Calculated properties

crystal, theory, remark, effective metal work function [eV]
Nb3Y on amorphous Al2O3, r2SCAN meta-GGA, a learned potential made the glass; this method failed a lab check: effective work function on HfO₂, 3.57
BaLa on a-Al2O3, r2SCAN meta-GGA, a learned potential made the glass; this method failed a lab check: effective work function on HfO₂, 3.23
W3Os on a-ZrO2, r2SCAN meta-GGA, a learned potential made the glass; this method failed a lab check: effective work function on HfO₂, 4.17
SrTl on a-HfO2, r2SCAN meta-GGA, a learned potential made the glass; this method failed a lab check: effective work function on HfO₂, 3.32